Calculated properties

[r2SCAN+rVV10] InRuY2 [P4/mmm], (001) slab: surface energy γ = 1.24 J m-2